Compound, Case, Method, Remark, Result
Ga vacancy near the interface of Al2O3 on GaN(0001), "6.1 Å into GaN from interface 1, Ga-face GaN (0001) / Al2O3, 4-fold N coordination", TASK, one site in one model; a metastable level in HSE06; the defect moves or rebonds away from this site; the same calculation in HSE06 missed its lab check, "trap energy E_T − E_V for the +3/+2 transition, with respect to the GaN valence band 0.53 eV"
Ga dangling bond (backed by three N) with added O near the interface of SiO2 on the polar faces of GaN, "0.6 Å from the SiO2/Ga-face GaN(0001) interface (interface 1), on the GaN side", HSE, one site in one model; a metastable level; a lower structure may be missing; the passivant also bonds to other atoms; this method missed its lab check, "trap energy E_T − E_V for the 0/-1 transition, with respect to the GaN valence band 0.96 eV"